La2SbSe (space group P4/mmm), neutral Se vacancy, 32-atom cell
functional: r2SCAN
density of electronic states g(E) within roughly 0.4 eV on either side of the Fermi level: 0.492 states/eV per atom

Zn-Sn compound ZnSn₂ (space group Fm3̄m, No. 225), Cu_Zn defect, sublattice concentration 1/8
functional: BEEF-vdW
remark: doubtful
density of electronic states g(E) within roughly 0.4 eV on either side of the Fermi level: 0.363 states/eV per atom

B2 iron monoaluminide, Sb_Al defect, sublattice concentration 1/16
functional: PBEsol
density of electronic states g(E) within roughly 0.4 eV on either side of the Fermi level: 1.133 states/eV per atom
spin polarization around the Fermi energy: -48.96 %
total spin magnetic moment of the cell: 8.59 Bohr magnetons
maximum site-projected spin moment: 0.742 Bohr magnetons

WMo (space group P4/nmm), neutral H interstitial, 32-atom cell
functional: r²SCAN+SOC
density of electronic states g(E) within roughly 0.4 eV on either side of the Fermi level: 0.529 states/eV per atom

Ir-Pd-Zn compound IrPd₂Zn₅ (space group I4/mmm, No. 139), Cᵢ⁰ defect, 32-atom supercell
functional: r2SCAN
density of electronic states g(E) within roughly 0.4 eV on either side of the Fermi level: 0.273 states/eV per atom

La₆Sn₂NO (space group Fm3̄m, No. 225), F_O defect, sublattice concentration 1/4
functional: LDA
density of electronic states g(E) within roughly 0.4 eV on either side of the Fermi level: 0.749 states/eV per atom

Ga₄NAs₃ (space group Amm2, No. 38), Gaᵢ⁰ defect, 32-atom supercell
functional: HSE06
density of electronic states g(E) within roughly 0.4 eV on either side of the Fermi level: 0.075 states/eV per atom

hexagonal close-packed ruthenium, Ga_Ru defect, sublattice concentration 1/36
functional: r²SCAN+D3(BJ)
density of electronic states g(E) within roughly 0.4 eV on either side of the Fermi level: 0.794 states/eV per atom

Ca₄Zr₃TaN₈ (calcium zirconium tantalum nitride) (space group R3̄m, No. 166), Hf_Zr defect, sublattice concentration 1/6
functional: HSE06
density of electronic states g(E) within roughly 0.4 eV on either side of the Fermi level: 0.114 states/eV per atom

Ni5AuSn2 (space group Ama2), neutral Sn-on-Au antisite, 48-atom cell
functional: vdW-DF2
density of electronic states g(E) within roughly 0.4 eV on either side of the Fermi level: 0.641 states/eV per atom

BaHf₃N₄ (barium hafnium nitride) (space group P6₃/mmc, No. 194), Zr_Hf defect (site 2 of 2), sublattice concentration 1/18
functional: PBEsol
density of electronic states g(E) within roughly 0.4 eV on either side of the Fermi level: 0.255 states/eV per atom

LaPd₂Al₄Si (lanthanum palladium aluminum silicide) (space group P4/nmm, No. 129), Au_Pd defect (5-fold site), sublattice concentration 1/8
functional: r²SCAN+D3(BJ)-ATM
density of electronic states g(E) within roughly 0.4 eV on either side of the Fermi level: 0.321 states/eV per atom

NiSiP2 (space group P-4m2), neutral Si-on-P antisite, 32-atom cell
functional: HISS
density of electronic states g(E) within roughly 0.4 eV on either side of the Fermi level: 0.255 states/eV per atom

Y3Ge4 (space group Cmcm)
functional: r2SCAN
density of electronic states g(E) within roughly 0.4 eV on either side of the Fermi level: 0.300 states/eV per atom

Ba₂ScP₂ (barium scandium phosphide) (space group C2/c, No. 15), V_Ba⁰ defect, 30-atom supercell
functional: HSE06
density of electronic states g(E) within roughly 0.4 eV on either side of the Fermi level: 0.495 states/eV per atom

Nb₃V₃C₄ (niobium vanadium carbide) (space group Amm2, No. 38)
functional: r2SCAN
density of electronic states g(E) within roughly 0.4 eV on either side of the Fermi level: 0.491 states/eV per atom
polycrystalline shear modulus in the Voigt-Reuss-Hill approximation: 131.0 GPa
VRH Young's modulus: 337.7 GPa
mixing enthalpy with respect to P4/mbm Nb₃C₂ and P4/mbm V₃C₂: 151.9 meV atom⁻¹
VRH Poisson's ratio: 0.289
polycrystalline longitudinal sound velocity: 7.749 km/s